PBEsol+DMFT gives NbV₅Mo₂ (space group I4/mmm) a highest long-lived on-site d-electron moment in the paramagnetic (PM) phase of 0.550 Bohr magnetons and a max. instantaneous d moment of 1.974 Bohr magnetons.
GGA-PBEsol gives the Sc₃Zr (112̄0) surface (space group P6̄m2) (8.1 Å film) a work function φ of 3.16 eV.
HSE predicts that the Ca₅ZnPb₃ (112̄0) surface (space group P6₃/mcm) (9.4 Å film) has a work function φ of 3.44 eV.
GGA-PBEsol predicts that a neutral O vacancy (site 1 of 3) in Hf3VO8 (space group C2/m) (36-atom cell, from the pure elements) has a formation enthalpy of 5.15 eV.
HSE gives Ta₂VO₆ (space group Cm) a magnetization M of 0.33 Bohr magnetons per atom.
r²SCAN gives substitutional Nb on the W site (Nb_W) in Ra₂ScWO₆ (space group Fm3̄m) (1 in 4) a DOS within ~0.4 eV of E_F of 0.258 states/eV per atom.
r²SCAN gives Bi₃S₄ (space group R3̄m) a DOS within ~0.2 eV of E_F of 0.333 states/eV per atom.
GGA-PBEsol gives the FeCoPt (112̄0) surface (space group P6̄m2) (8.2 Å film) a DOS within ~0.2 eV of E_F of 0.779 states/eV per atom, a spin polarization near the Fermi level of -58.10 % and a largest on-site spin moment of 2.915 Bohr magnetons.
WC predicts that Sn₅Se₇ (space group C2/m) (remark: doubtful) has a DOS within ~0.4 eV of E_F of 0.273 states/eV per atom.
mBEEF gives a neutral vacancy on the Sr sublattice (V_Sr) (12-fold site) in Sr₃Mg₂Au₄Ga₂ (space group P3̄m1) (33-atom cell) a DOS within ~0.4 eV of E_F of 0.491 states/eV per atom.
WC gives Zn₃Tl₂Se₆ (space group R3) a formation energy per atom of -0.39 eV/atom.
LDA gives a neutral vacancy on the Al sublattice (V_Al) in aluminum sulfide (space group I4₁md) (40-atom cell, S-rich) (remark: doubtful: it includes the strain energy of another functional's geometry) a formation enthalpy of 1.90 eV.